Computed values

BaRh6Si4 [P-6m2] | r2SCAN | ⟨V_Bader⟩(Ba): 20.6 Å^3 | ⟨V_Bader⟩(Rh): 16.6 Å^3 | ⟨V_Bader⟩(Si): 11.4 Å^3
BaCe4S8 [C2/m] | r2SCAN+rVV10 | ⟨V_Bader⟩(Ba): 29.8 Å^3 | ⟨V_Bader⟩(Ce): 19.8 Å^3 | ⟨V_Bader⟩(S): 35.2 Å^3
C15H16INO [P-1] | r2SCAN+rVV10 | ⟨V_Bader⟩(C): 10.4 Å^3 | ⟨V_Bader⟩(H): 6.3 Å^3 | ⟨V_Bader⟩(O): 14.5 Å^3 | ⟨V_Bader⟩(N): 10.5 Å^3 | ⟨V_Bader⟩(I): 57.3 Å^3
Ti8Al4CN3 [P-3m1] | r2SCAN | ⟨V_Bader⟩(Ti): 10.1 Å^3 | ⟨V_Bader⟩(Al): 21.2 Å^3 | ⟨V_Bader⟩(C): 12.4 Å^3 | ⟨V_Bader⟩(N): 11.3 Å^3
RbNaZnS2 [C2/c] | r2SCAN+rVV10 | ⟨V_Bader⟩(Rb): 29.7 Å^3 | ⟨V_Bader⟩(Na): 9.4 Å^3 | ⟨V_Bader⟩(Zn): 13.8 Å^3 | ⟨V_Bader⟩(S): 35.8 Å^3
CsAgHgCl4 [P21/m] | r2SCAN+rVV10 | ⟨V_Bader⟩(Cs): 37.7 Å^3 | ⟨V_Bader⟩(Ag): 20.0 Å^3 | ⟨V_Bader⟩(Hg): 22.7 Å^3 | ⟨V_Bader⟩(Cl): 31.0 Å^3
BaAuScSe3 [P21/m] | r2SCAN+rVV10 | ⟨V_Bader⟩(Ba): 26.1 Å^3 | ⟨V_Bader⟩(Au): 21.9 Å^3 | ⟨V_Bader⟩(Sc): 10.8 Å^3 | ⟨V_Bader⟩(Se): 31.0 Å^3
SrAg6Ga2 [P4/mmm] | r2SCAN | ⟨V_Bader⟩(Sr): 19.4 Å^3 | ⟨V_Bader⟩(Ag): 19.6 Å^3 | ⟨V_Bader⟩(Ga): 20.3 Å^3